Simulation summary

[r2SCAN+D3(BJ)] tetragonal Ca₂MgZn₄Ge₃ (P4̄m2), neutral point defect V_Ca, 30-site supercell, all Δμ = 0 relative to the elemental phases (remark: doubtful: it includes the strain energy of another functional's geometry): defect formation energy = 3.11 eV
[HSE06+D3] Ga2S3 (Cmc21), sheet, 2 layers: calculated band gap = 2.94 eV; vs lab value: bulk Ga2S3 (Cc): band gap 3.2 eV
[r2SCAN] orthorhombic TaMo₃Rh₂Co₂ (Fmm2): longitudinal speed of sound in a polycrystal = 5.900 km/s, transverse speed of sound in a polycrystal = 2.986 km/s, elastic Debye temperature = 414.4 K
[HISS] orthorhombic V₃W₂Mo₃(100) slab (Immm), thickness t = 6.1 Å (remark: doubtful: it includes the strain energy of another functional's geometry): surface energy = 3.77 J/m2
[MACE-MPA-0+D3(BJ) (machine-learned potential)] Cs2PtF4Cl2 (I4/mmm), Ba substituting for Cs, 1 in 8: substitution energy = -3.24 eV
[rMS-RPBEl] tetragonal ZrFe₄Si₂ (P4₂/mnm): density of states within about 0.4 eV of the Fermi level = 0.704 states/eV per atom, spin polarisation near the Fermi level = -7.42 %, largest spin moment on one atom = 1.063 μB
[PBEsol] orthorhombic Cr₆Rh₅Pt(001) slab (Immm), thickness t = 11.2 Å (remark: doubtful: the cells may be in different spin or electronic states, so their differences needn't come from the stated change): net moment = 0.30 μB/atom
[PBEsol] orthorhombic Rh₃Ni (Fmmm) (remark: doubtful: it relaxed to a cell whose proportions differ from the given one's by over 8%): density of states within about 0.4 eV of the Fermi level = 1.484 states/eV per atom, spin polarisation near the Fermi level = -4.68 %, shear modulus (Hill average) = 140.5 GPa, Young's modulus (Hill average) = 359.4 GPa, elastic constant C11 = 391.4 GPa, elastic constant C12 = 204.5 GPa
[r2SCAN] tetragonal Hf₂NbGa(110) slab (P4/mmm), thickness t = 7.3 Å: surface energy = 1.91 J/m2
[HSE06] orthorhombic ScGa₃Al₂P₆ (C222): energy of formation = -0.64 eV/atom
[HSE06] rhombohedral ScZr₃Co₈ (R3m), point defect Ti_Sc, 1 in every 4 substituted: density of states within about 0.4 eV of the Fermi level = 0.780 states/eV per atom
[HISS] monoclinic Cu₂CdSnSSe₃ (Cm), point defect Cl_Se (site 2 of 2), 1 in every 12 substituted (remark: doubtful): calculated widest gap near the Fermi level = 0.707 eV
[PBEsol] monoclinic Zr₂TiN₂ (C2/m), neutral point defect Ti_Zr (4-fold site), 30 atoms per supercell: density of states within about 0.4 eV of the Fermi level = 0.469 states/eV per atom
[PBE0] cubic strontium aluminum niobate (Fm3̄m), point defect Ta_Sr, 1 in every 8 substituted (remark: doubtful): calculated widest gap near the Fermi level = 2.521 eV
[PBEsol] Pt₂Zn₄AlSi, (112̄0)-cut slab, roughly 10 angstroms thick, using the ordered phase's crystallographic axes, outermost platinum atoms replaced by palladium: work function = 4.77 eV
[PET-OMat-S (machine-learned potential)] orthorhombic ZrRuCoAl (Imm2): volume = 14.7 Å³/atom
[TASK] KCuTe, (112̄0)-cut slab, thickness ≈ 11 Å, indices referred to the ordered cell: electron affinity = 1.23 eV
[HSE06+D3] monoclinic YInSe₂S (Cm): density = 4.714 g/cm³, mean distance to the nearest neighbour = 2.607 Å, lattice constant a = 20.41 Å, lattice constant b = 4.090 Å, lattice constant c = 7.083 Å, β of the conventional cell = 110.2 °
[r2SCAN+SOC] orthorhombic La₃Zn₂Ga (Cmmm), neutral point defect V_La (next to 4 Ga and 4 Zn), 24-site supercell, all Δμ = 0 relative to the elemental phases (remark: doubtful: it includes the strain energy of another functional's geometry): defect formation energy = 1.45 eV
[HSE06] zinc-blende mercury telluride, point defect Bi_Hg, 1 in every 16 substituted: calculated widest gap near the Fermi level = 0.400 eV, calculated gap between filled and empty levels = 0.000 eV; vs lab value: undoped HgTe (F-43m): band gap 0.0 eV (300 K)
[LDA] double perovskite Sr₂CaWO₆ (P2₁/c), point defect S_O (site 1 of 3), 1 in every 24 substituted (remark: doubtful: it includes the strain energy of another functional's geometry): substitution energy = 4.11 eV
[MACE-MPA-0 (machine-learned potential)] monoclinic Mn₃FeB₃C (Pm) (remark: doubtful: the cell and its end members may not have kept one structure): energy of mixing from Mn3FeB4 and Mn3FeC4 in the Pm structure = 10.72 meV/atom
[PBEsol] rhombohedral BaRhPd₂Ga₄(112̄0) slab (R3̄m), thickness t = 4.2 Å: density of states within about 0.2 eV of the Fermi level = 0.696 states/eV per atom
[PBEsol] orthorhombic SrNi₅P₂(100) slab (Immm), thickness t = 9.1 Å: work function = 3.83 eV